Within optB86b-vdW, NiAg₂In₄ in R3̄m (remark: doubtful: it includes the strain energy of another functional's geometry) is found to have a formation energy per atom of 0.02 eV per atom. Within PBEsol, Cu2ZnGeTe4 in I-4 (-0.5% biaxial strain in the (110) plane) is found to have a lowest zone-center optical phonon frequency (negative if imaginary) of 52.25 cm⁻¹. Within LAK, NbCo4Al in F-43m (remark: doubtful: it includes the strain energy of another functional's geometry) is found to have a formation energy per atom of 0.18 eV per atom. wurtzite ZnTe in P63mc (+1% biaxial strain in the (11-20) plane) was studied in MACE-MPA-0 (machine-learned potential), where its lowest zone-center optical phonon frequency (negative if imaginary) equals 42.98 cm⁻¹.